Simulation summary

crystal; symmetry; theory; density of states within about 0.2 eV of the Fermi level [states/eV per atom]
AlB2-type HfB2; P6/mmm; PW91; 0.101